Formula & System & Method & Remark & Net Rh growth per cycle (200 °C) [atoms/nm²] & Net Rh growth per cycle (300 °C) [atoms/nm²] & Net Rh growth per cycle (400 °C) [atoms/nm²] \\
\hline
thermal ALD of Rh on Rh(111) from Rh(acetylacetonate)(CO)2, followed by H2O & doses: 10 Pa for 2 s then 100 Pa for 10 s, with 5 s purges, acac: acetylacetonate & a mean-field microkinetic model on optB88-vdW//rev-vdW-DF2 (worse than guessing on published processes) & this model missed its lab check; the model has no sink for the precursor's carbon, so any that stays limits growth; saturation is unsure, as dense layers rebuild the surface; unlimited, CVD-like growth from an endless supply of gas, with solid C favoured & 0.29 & 26 & 520 \\